Q: What does RPBE//rev-vdW-DF2 give for the surface step Ir(acac)3* → Ir(CH3C(O)CC(CH3)O)(acac)2* + H* on a slab of Ir(111) carrying 3.1 preadsorbed C2H5 per nm² (1.61 nm² cell, acac: acetylacetonate) (remark: the barrier may be too high, as the path starts above the reactants' lowest state; the reactant is unbound in this method, so this means little)?
A: The energy barrier for the surface reaction from the adsorbed initial state is 1.39 eV.

Q: What does RPBE//rev-vdW-DF2 give for the reaction SiH3CH3* → SiH2CH3* + H* on Si-terminated CoSi2(111) precovered with 4.0 (Cp) per nm² (1.49 nm² cell) (remark: the layer has a lower arrangement that the search missed; the barrier may be too high, as the path starts above the reactants' lowest state; the saddle is mainly another motion than the bond's breaking; the reactant is unbound in this method, so this means little)?
A: The energy barrier for the surface reaction from the adsorbed initial state is 1.86 eV.

Task: estimate the optB88-vdW//rev-vdW-DF2 result for bond cleavage in (CH3)3CNH2* yielding (CH3)3CNH* and H* on the (110) facet of Mo after preadsorption of 2.3 C5H4Et per nm² (1.75 nm² cell) (remark: the same calculation in rev-vdW-DF2 missed its lab check on clean surfaces' barriers).
Answer: energy barrier for the surface reaction from the adsorbed initial state 0.78 eV

Q: What does optB88-vdW//rev-vdW-DF2 give for the formation of CH3* and OH* from CH3OH* on rhodium (111) precovered with PF3 at an areal density of 3.0 × 10¹⁴ cm⁻² (1.01 nm² cell) (remark: the same calculation in rev-vdW-DF2 missed its lab check on clean surfaces' barriers)?
A: The energy barrier for the surface reaction from the adsorbed initial state is 1.82 eV, the reverse activation barrier from the separately adsorbed products is 1.76 eV, the E_TS relative to the gas-phase reactant is 0.96 eV and the change in transition-state energy from the clean surface, with both energies relative to the gas is -0.17 eV.

Task: estimate the optB88-vdW//rev-vdW-DF2 result for Al(CH3)2Cl* scission to Al(CH3)2* + Cl* on Al-terminated Al3Ta (110) precovered by 8.6 Cl nm⁻² (1.4 nm² cell) (remark: the same calculation in rev-vdW-DF2 missed its lab check on clean surfaces' barriers; the surface itself rearranges; an adsorbed state may be short-lived; the layer has a lower arrangement that the search missed; the layer rearranges into a higher form than its reference, and a lower one may exist; may include a further rebuilding of the surface; the reactant is unbound in this method, so this means little).
Answer: energy barrier for the surface reaction from the adsorbed initial state 0.87 eV

Task: estimate the rev-vdW-DF2 result for I transfer to the surface (SiH2I2* → SiH2I* + I*) on the Si-terminated (112) slab of tetragonal MoSi2 with a preadsorbed Cl layer of 8.1 atoms nm⁻² (1.24 nm² cell) (remark: this method missed its lab check on clean surfaces' barriers; the surface itself rearranges; the layer has a lower arrangement that the search missed; the layer rearranges into a higher form than its reference, and a lower one may exist; may include a further rebuilding of the surface; the barrier may be too low, as DFT didn't follow the whole path).
Answer: energy barrier for the surface reaction from the adsorbed initial state 2.22 eV

Task: estimate the rev-vdW-DF2 result for cleavage of hydrogen from surface-bound CH3C(CH2)NH2, with CH2C(CH2)NH2 and H both staying adsorbed, on NiAl(100) terminated by aluminum (remark: this method missed its lab check; a much lower path may exist).
Answer: energy barrier for the surface reaction from the adsorbed initial state 1.31 eV and E_TS relative to the gas-phase reactant -1.26 eV

Task: estimate the r2SCAN+rVV10//rev-vdW-DF2 result for the reaction CH2C(CH2)NH* → CH2C(CH2)N* + H* on Al/Cu-terminated η2-CuAl(001) (axes b < c < a) (remark: the same calculation in rev-vdW-DF2 missed its lab check).
Answer: energy barrier for the surface reaction from the adsorbed initial state 1.82 eV

Task: estimate the rev-vdW-DF2 result for cleavage of hydrogen from surface-bound CH2CHCHCH2, with CH2CHCHCH and H both staying adsorbed, on Ni2Al3(10-11) terminated by aluminum (remark: this method missed its lab check).
Answer: energy barrier for the surface reaction from the adsorbed initial state 1.84 eV and E_TS relative to the gas-phase reactant -0.72 eV

Task: estimate the RPBE//rev-vdW-DF2 result for the reaction Ni(CH2CHCH2)2* → Ni(CH2CHCH2)* + CH2CHCH2* on Si-terminated NiSi2(111) precovered with 2.6 N(CH3)2 per nm² (1.15 nm² cell) (remark: the reactant is unbound in this method, so this means little).
Answer: energy barrier for the surface reaction from the adsorbed initial state 0.24 eV

Task: estimate the r2SCAN+rVV10//rev-vdW-DF2 result for the reaction Hf(N(CH3)2)4* → Hf(CH3NCH2)(N(CH3)2)3* + H* on Si-terminated HfSi(210) (axes b < c < a) (remark: the same calculation in rev-vdW-DF2 missed its lab check).
Answer: energy barrier for the surface reaction from the adsorbed initial state 0.94 eV and E_TS relative to the gas-phase reactant -2.14 eV

Task: estimate the RPBE//rev-vdW-DF2 result for H abstraction from Co(acac)3* by the Co(0001) surface to form Co(CH3C(O)CHC(CH2)O)(acac)2* and H* (acac: acetylacetonate) (remark: close to its periodic image, so may depend on the cell's size; the barrier may be far too high, as the path may not begin at the reactant's lowest pose; it probably has a faster way to split; the reactant is unbound in this method, so this means little).
Answer: energy barrier for the surface reaction from the adsorbed initial state 0.85 eV

Q: What does optB88-vdW//rev-vdW-DF2 give for the reaction CH3CH2I* → CH2CH2I* + H* on Ru(0001) precovered with 1.3 PhEt per nm² (1.59 nm² cell, PhEt: ethylbenzene) (remark: the same calculation in rev-vdW-DF2 missed its lab check on clean surfaces' barriers; a reactant or product has no intact minimum; further bonds break past the saddle)?
A: The energy barrier for the surface reaction from the adsorbed initial state is 0.15 eV.

Q: What does r2SCAN+rVV10//rev-vdW-DF2 give for the reaction Ni(CH2CHCH2)(Cp)* → Ni(CH2CHCH)(Cp)* + H* on Ni/Si-terminated NiSi(111) precovered with 1.7 CH2CHCH2 per nm² (1.16 nm² cell) (remark: the same calculation in rev-vdW-DF2 missed its lab check on clean surfaces' barriers)?
A: The energy barrier for the surface reaction from the adsorbed initial state is 1.13 eV and the E_TS relative to the gas-phase reactant is -0.90 eV.

Q: What does optB88-vdW//rev-vdW-DF2 give for the reaction SiH3CH3* → CH3* + SiH3* on Si-terminated TaSi2(10-12) precovered with 7.9 CH3 per nm² (1.53 nm² cell) (remark: the same calculation in rev-vdW-DF2 missed its lab check on clean surfaces' barriers; the surface itself rearranges; the layer rearranges into a lower form than its reference; an adsorbed state may be short-lived; the layer has a lower arrangement that the search missed; the barrier may be too high, as the path starts above the reactants' lowest state; counts from the reactant's rearranged layer; the top may be too high, as its layer is in a higher form than the reactant's; further bonds break past the saddle)?
A: The energy barrier for the surface reaction from the adsorbed initial state is 2.17 eV.

Task: estimate the RPBE//rev-vdW-DF2 result for the reaction Sc(MeCp)3* → Sc(cyclo[C(CH2)CHCHCHCH])(MeCp)2* + H* on Al/Sc-terminated Al3Sc(111) precovered with 15.3 Al per nm² (2.03 nm² cell) (remark: the surface itself rearranges).
Answer: energy barrier for the surface reaction from the adsorbed initial state 1.19 eV and E_TS relative to the gas-phase reactant 1.20 eV